Computed values

## NbSbF (R3m, rhombohedral), (11-20) facet, thickness t = 7.6 Å
PET-MAD-S 1.6 (machine-learned potential) results
surface energy γ: 0.39 J m-2

## Li4Ag2PbBi (R3m, rhombohedral), (11-20) facet, thickness t = 7.1 Å
PBE+D3(BJ) results
remark: doubtful: it includes the strain energy of another functional's geometry
surface energy γ: 0.93 J m-2

## Hg3S2Se (Cm, monoclinic), (010) facet, thickness t = 6.3 Å
Stillinger-Weber (force field) results
surface energy γ: 0.60 J m-2

## CuAl4 (Immm), (001) surface, 14.0 Å film
PET-MAD-S 1.6 (machine-learned potential) results
surface energy γ: 1.18 J m-2

## Ta5NbN6 (P-62m), (10-10) surface, 4.5 Å film
r2SCAN meta-GGA results
surface energy γ: 3.52 J m-2

## TiGeSi (Fdd2), (010) surface, 10.8 Å film
DFT (PBEsol) results
surface energy γ: 1.95 J m-2

## CuPt-ordered In0.5Ga0.5Sb (R3m, rhombohedral), (11-20) facet, thickness t = 8.9 Å
DFT (PBE) results
remark: doubtful: it includes the strain energy of another functional's geometry
surface energy γ: 0.33 J m-2

## MgCdSSe (R3m, rhombohedral), (11-20) facet, thickness t = 4.2 Å
PBE+D4 results
remark: doubtful: it includes the strain energy of another functional's geometry
surface energy γ: 0.50 J m-2